formula & case & theory & result \\
\hline
gas-phase protolysis NbH3Cp2 + N2H4 → NbH3(NH2NH)Cp + CpH & - & ωB97X-D3(BJ) & Nb–C bond distance (reacting bond, first reactant) 2.37 Å; Nb–C Mayer bond order in the first reactant (reacting bond) 2.02; atomic charge of Nb in the first reactant from Hirshfeld population analysis 0.41 e; d(H–N) of the reacting bond in the second reactant 1.02 Å; H–N Mayer bond order in the second reactant (reacting bond) 0.99 \\
intermediate of the gas-phase ligand exchange NbH3Cp2 + Al(CH3)3 → NbH3(CH3)Cp + Al(CH3)2Cp & singlet state, old and new bonds both present & ωB97X-D3(BJ) & interatomic distance R(Nb-C) for the bond cleaved during the reaction 2.72 Å; Mayer bond order for the niobium–carbon bond that undergoes cleavage in the reaction 0.56; interatomic distance R(Al-C) for the bond cleaved during the reaction 2.00 Å; Mayer bond order for the aluminum–carbon bond that undergoes cleavage in the reaction 0.75; Nb–C distance (bond formed in the reaction) 2.48 Å; Mayer bond order of the new Nb–C bond made by the reaction 0.45 \\